First-principles data

Within r2SCAN meta-GGA, GeNbPt [Pnma] is found to have a bulk modulus B of 204 GPa.
Within r2SCAN meta-GGA, Cu$_3$K$_3$P$_2$ [R$\bar{3}$m] is found to have a bulk modulus B of 30 GPa.
B$_4$Ba$_5$F$_2$O$_{10}$ [C2/c] was studied in HSE06, with r2SCAN's spin-orbit correction, where its computed photodiode band gap equals 6.34 eV.
In experiments on Ti5Si3 (P63/mcm), the resistivity is 55 μΩ cm (D8_8, Mn5Si3 type). Mn5Si3-type pentatitanium trisilicide was studied in phonons alone in r2SCAN, at 300 K, where its electronic mean free path ℓ at T = 300 K from r²SCAN, with any spin–orbit coupling correction included equals 4.8 nm and its resistivity due to electron-phonon scattering at 300 K equals 46.46 micro-ohm cm.
Within DD-r2SCANH with spin-orbit coupling, K$_2$PdS$_2$ [Immm] is found to have a DD-r²SCANH E$_g$(min. direct) − E$_g$(fundamental) of 0.60 eV.
Within r2SCAN meta-GGA, CInSc$_2$ MAX phase is found to have a magnetic moment of 0.00 Bohr magnetons per atom.
rubidium hexafluororuthenate(V) [R$\bar{3}$m] was studied in HSE06 hybrid DFT, where its computed smallest direct band-gap energy E$_g$,dir equals 3.93 eV and its computed E$_g$ (with SOC) equals 3.83 eV.
Within r2SCAN meta-GGA, Cu$_2$Si$_2$Th [I4/mmm] is found to have a magnetic moment of 0.00 Bohr magnetons per atom.
Within r2SCAN+rVV10, a (0001)-oriented surface of Pd$_2$Ta$_3$ [R$\bar{3}$m] is found to have a surface energy per unit area of 2.16 J/m2.
Experimentally, AlAs (F-43m) has a thermal conductivity of 0.91 W/(cm K) (zincblende, 300 K) and a thermal conductivity of 91 W/(m K) (zincblende, 298 K). Within HSE06 hybrid DFT, zincblende aluminum arsenide [F$\bar{4}$3m] is found to have an a-axis lattice thermal conductivity at 300 K (BTE, HSE06) of 98.08 W/(m·K), a phononic thermal conductivity κ$_{ph}$ parallel to the crystallographic b axis at 300 K from the BTE at the HSE06 level of 98.08 W/(m·K), a c-axis κ$_l$ at T = 300 K obtained by solving the BTE at the HSE06 level of 98.08 W/(m·K), a mean free path above which phonons carry half of the heat at 300 K (Boltzmann transport, HSE06) of 381.6 nm, a κ$_L$,avg (300 K, isotopically pure, BTE, HSE06) of 98.08 W/(m·K) and a 4ph share of the total scattering rate of heat-carrying phonons at 300 K (HSE06 phonon BTE) of 17.0 %.
ordered Cd$_{0.125}$Zn$_{0.875}$O [P3m1] was studied in Boltzmann equation in r2SCAN, where its lattice thermal conductivity anisotropy ratio κ$_{max}$/κ$_{min}$ at 300 K (BTE, r2SCAN) equals 1.12, its r2SCAN BTE phonon thermal conductivity κ$_{ph}$ in the direction of poorest heat conduction at 300 K equals 14.53 W/(m·K), its ⟨Γ/ω⟩ (phonon BTE, r2SCAN, 300 K) equals 0.98 % and its directionally averaged lattice contribution to the thermal conductivity at 300 K (DFT, r2SCAN) equals 15.13 W/(m·K).
Fe$_5$Ir$_4$ [I4/mmm] (gap: HSE06) was studied in an index that was given by hand (remark: with an index that was given by hand), where its mask's best-focus shift between two pitches equals 10.9 nm, its film thickness required to reach an optical density of 3 at 193 nm equals 77 nm, its dense-line contrast of the mask equals 95.2 %, its Re(ñ) of the film at 193 nm equals 1.18 and its imaginary part of the film's refractive index at 193 nm equals 1.45.